- SmRh2Ge2 (P4/nmm, tetragonal): r2SCAN meta-GGA shear modulus 47 GPa, Young modulus 129 GPa
- CuAlP4 (P21/c, monoclinic): r2SCAN meta-GGA shear modulus 50 GPa, Young modulus 126 GPa
- wulfenite (PbMoO4): r2SCAN+rVV10 shear modulus 28 GPa, Young modulus 75 GPa; vs experiment: shear modulus = 24.5 GPa (wulfenite, single crystal, 298 K, isotropic average), Young's modulus = 66 GPa
- CsLiNi6Sb2O12 (C2/m, monoclinic): r2SCAN+U shear modulus 28 GPa, Young modulus 75 GPa